First-principles data

As measured, AgI (phase not stated) has a density of 5.675 g/cm³ and a cohesive energy of 453.23 kJ/mol, or 2.3487 eV per atom (enthalpy of atomisation at 298 K). When AgI (P63/mmc) is calculated with r²SCAN+rVV10, the density is 6.90 g/cm³ and the cohesive energy is 2.56 eV/atom.

When a crystal of GaSb with zinc doping of 10^19.38 per cm³, thermally annealed at 400 °C following 400 °C growth at anion share 0.6 under hydrogen at 10^−1 bar is calculated with r²SCAN (remark: an upper limit), the log10 of the compensating charge per cm³ is 12.

When the CdPtBa(1 0 1) surface (Pnma) is calculated with DFT-PBE, the surface energy is 0.48 J/m2.

When GeNbS (P4/nmm) is calculated with r²SCAN+rVV10, the net moment is 0.00 μB/atom.

When Zn2HgF6 (Pbcn) is calculated with r²SCAN+rVV10, the theoretical band gap is 2.74 eV.

When Pd6YSr (P4/mmm) is calculated with DFT-r2SCAN, the theoretical band gap is 0.00 eV.

When BeMgTe2 (I-42d) is calculated with r²SCAN+rVV10, the energy of formation is -0.71 eV/atom.

We ran DFT-r2SCAN on CoAl3O6 (P2) and found that its bulk modulus is 260 GPa.